Simulation summary

We ran BEEF-vdW on rescaled rev-vdW-DF2 geometries on Si-terminated NbSi2(10-12) with one Si atom in the surface plane replaced by O (O moves off-site on relaxation) (remark: the same calculation in rev-vdW-DF2 missed its lab check on pure metals) and found that its E_f(O_Si) referenced to H2O(g) − H2(g) and solid Si is -0.40 eV and its segregation energy E_seg with respect to the same type of site at a depth of 4.1 Å (negative if this site is favoured) is -3.26 eV.
When the recoil ejection of H from the surface of β-Si3N4(0001) with 6.0 Cl and 6.0 NH per nm² (H atom 1.01 Å below the topmost atom, with 1 H-N bond to the surface, 5.4 eV recoil along the outward surface normal, 1.50 nm² cell, 0 K, single trajectory) is calculated with r2SCAN molecular dynamics, the E_kin,⊥ of the H atom at 43.84 fs is 0.26 eV.
When an antipolar o-ZrO2 (001) film (Pbca, freestanding, 6 cation layers thick) (H2O adsorbed on both surfaces at 2 per 53 Å² each, indexed to lattice parameters 10.1, 5.3 and 5.1 Å) is calculated with PBEsol on r2SCAN+rVV10 geometries (remark: the same calculation in r2SCAN+rVV10 missed its lab check), the γ_surf (mean of both faces, relative to the crystal and free H2O at 0 K) is 0.44 J/m2 and the mean H2O uptake energy per molecule, relative to the adsorbate-free film (negative if downhill) is -2.052 eV.
We ran r2SCAN with a full core hole on an O atom (neighbours Zn at 1.96 Å (which has 3 O), Zn at 1.97 Å (4 O), In at 2.11 Å (5 O), In at 2.16 Å (5 O); 2.71 Å from the defect) at an O vacancy (charge 0; the missing O was bonded to 2 In and 2 Zn; nearest metals Zn at 1.7 Å, In at 1.8 Å, In at 2.0 Å, Zn at 2.4 Å and Zn at 3.1 Å) in a-In–Ga–Zn–O with cation ratio In:Ga:Zn = 5:1:6 (remark: such values missed their lab check; a learned potential made the glass) and found that its O K-edge XAS onset shift vs. the same atom in the defect-free structure is 0.00 eV and its shift in the center of gravity of the O K-edge absorption relative to the same atom without the defect is -0.08 eV.
When Cl at an interstitial site in cubic dysprosium oxide is calculated with r2SCAN with HSE06 band edges (remark: a lower state may be missing; the guest may have taken a host atom's site; a charge may not be stable), the ZPL energy for electron capture by the 0 charge state is 3.86 eV, the reorganization energy for electron capture by the q = 0 defect is 1.33 eV and the emission FWHM at 300 K for electron capture in charge state 0 is 0.69 eV.
When the complex formed by a substitutional Bi impurity and a single vacancy in diamond cubic silicon (most stable configuration on the diffusion path) is calculated with DFT-PBEsol (remark: the same calculation in r2SCAN missed its lab check), the minimum principal component of the elastic dipole tensor, charge state -1, Fermi level at the valence band maximum (positive for expansion) is -3.5 eV, the second-largest principal value of the elastic dipole tensor P_ij at q = -1 with the Fermi level at the valence band edge (positive sign for expansion) is -2.9 eV and the highest elastic dipole principal value for the defect with charge -1, Fermi level at the top of the valence band (expansion positive) is -2.9 eV.
When orthorhombic Pca2_1 Hf0.5Zr0.5O2 doped with Ge on 3.12% of the cation sites, with uncompensated vacancies on 1.56% of the O sites (unstressed, disorder represented by a single Zr16Hf15GeO63 quasirandom cell) is calculated with DFT (LDA) (remark: not checked against measurements), the ⟨ε^S⟩, static relative permittivity is 24.3, the tr(ε_∞)/3 is 5.40, the static dielectric constant for E ∥ a (long axis), clamped cell is 23.3, the static dielectric constant along b at fixed strain is 25.0 and the low-frequency dielectric constant along [001], the polar axis, at constant strain is 24.5.
When manganese grain-boundary diffusion along the CSL Σ5 (210)[001] symmetric tilt boundary in face-centred cubic copper is calculated with RPBE (remark: the same calculation in r2SCAN missed its lab check), the total activation energy for diffusion along [001] is 0.87 eV, the total activation energy for diffusion along [1-20] is 0.90 eV, the change in diffusion activation energy from bulk to boundary (direction of lowest activation energy) is -0.78 eV and the Q_gb,min − Q_bulk + E_seg is -0.96 eV.
When polar orthorhombic (Pca21) ZrO2 with Gd on 12.5% of the cation sites and Nb on 12.5% of the cation sites (stress-free, single Zr24Gd4Nb4O64 special quasirandom structure, collective polarization reversal through the Pbcm intermediate with oxygen crossing the cation planes) is calculated with DFT-PBEsol (remark: not checked against measurements), the activation barrier for ferroelectric switching is 112.7 meV per formula unit, the relative energy of the reversed state (initial state = 0, dopants not redistributed) is 0.7 meV per formula unit and the P_s along c (ΔP/2) is 66.7 μC/cm2.
When Y-doped tetragonal ZrO2 (P42/nmc, 12.5% cation substitution, 3.12% of O sites vacant for charge compensation) with dopants sequentially filling adjacent cation planes perpendicular to the b axis of the polar phase (relaxed lattice, Zr28Y4O62 simulation cell) is calculated with DFT (LDA), the shortest cell edge in the pseudocubic setting is 5.078 Å, the median of the three pseudocubic lattice parameters is 5.080 Å and the longest pseudocubic lattice constant is 5.089 Å.
When a Ta dopant on a Ga site in CuAu-ordered AlAs2Ga (P-4m2, #115) (chemically ordered alloy) is calculated with DD-RSH-CAM, the distance between Ta and its nearest neighbor As in the +2 charge state is 2.46 Å, the off-center displacement of Ta (charge state +2) is 0.04 Å, the distance between Ta and its nearest neighbor As in the +1 charge state is 2.49 Å, the off-center displacement of Ta (charge state +1) is 0.02 Å, the distance between Ta and its nearest neighbor As in the 0 charge state is 2.51 Å and the off-center displacement of Ta (charge state 0) is 0.02 Å.
We ran ωB97M-V/SMD//B3LYP-D4 with 12 explicit outer waters plus a DLPNO-CCSD(T) correction found without them on the aqueous equilibrium [WO(OH)2(H2O)3]²⁺ ⇌ [WO2(OH)(H2O)3]⁺ + H⁺ (remark: the same calculation in ωB97M-V/SMD missed its lab check; the method's mean absolute error on like measurements is 1.9 log units) and found that its acid dissociation constant (pKa) at 25 °C is -9.0.
We ran ωB97X-D3(BJ) on the gas-phase reaction HfCpCl3 + Si(OH)2(OSiH3)2 → Hf(OSi(OH)(OSiH3)2)CpCl2 + HCl (second reactant: a molecular model of a geminal silanol; surface modeled: silica) and found that its R_Hf–Cl (reacting bond in reactant 1) is 2.35 Å, its Mayer's bond order for the reacting hafnium-chlorine bond in the first-listed reactant is 1.10, its first reactant's Hirshfeld charge on hafnium is 0.56 e, its r(H-O) for the reacting bond of reactant 2 is 0.96 Å and its MBO of the reacting H–O bond in reactant 2 is 0.93.
When ZrO2 (polar orthorhombic, No. 29) doped with Ta on 6.25% of cation sites and N on 3.12% of anion sites (unstressed, disorder represented by a single Zr30Ta2O62N2 quasirandom cell) is calculated with r2SCAN+rVV10, the volume per cation is 33.76 Å3 and the average polar anion displacement relative to the fluorite structure is 0.284 Å.
We ran DFT (r2SCAN) on Ir (Fm-3m) (under a constant hydrostatic pressure of 4 GPa, in tension along [111], other stresses relaxed, stress and strain counted from the hydrostatic state) and found that its dilatation at 1% applied strain in tension is 0.6 %, its dilatation at 2.5% applied strain in tension is 1.5 %, its dilatation at 5% applied strain in tension is 3.2 % and its dilatation at 7.5% applied strain in tension is 4.9 %.
When the reaction Cl* + H* → HCl(g) (recombinative desorption) at an adatom and the nearest rest atom (Si-Cl and Ge-H) on otherwise clean Si(111)-2x2 adatom structure (1.54 nm² surface cell) is calculated with RPBE//r2SCAN+rVV10 (remark: r2SCAN+rVV10 missed its lab check on barriers), the activation barrier is 1.81 eV, the backward barrier from the adsorbed products is 0.15 eV and the overall energy barrier including desorption (largest rise from any state to a later one) is 1.81 eV.